DFT results

We ran r²SCAN on Ti3N (space group P6322) and found that its ΔH_f is -1.1 eV atom⁻¹. We ran r2SCAN+U on the sodium vanadium molybdenum oxide Na2VMoO6 (space group P1, #1) and found that its ΔH_f is -2.2 eV atom⁻¹. When La3YSb4Te4 (space group P4mm, #99) is calculated with r2SCAN+rVV10, the ΔH_f is -1.4 eV atom⁻¹. When the scandium oxide Sc3O4 (space group Cmmm, #65) is calculated with r²SCAN, the ΔH_f is -3.5 eV atom⁻¹. When the tantalum osmium antimonide TaOsSb3 (space group P-4c2, #116) is calculated with r²SCAN, the ΔH_f is 0.2 eV atom⁻¹. We ran r²SCAN on the magnesium titanium oxide MgTi3O (space group P4/mmm, #123) and found that its ΔH_f is -1.1 eV atom⁻¹. When the calcium yttrium sulfide CaY2S3 (space group C2/m, #12) is calculated with r²SCAN, the ΔH_f is -2.3 eV atom⁻¹. We ran r²SCAN on B2P2O7F2 (space group P3, #143) and found that its ΔH_f is -2.5 eV atom⁻¹.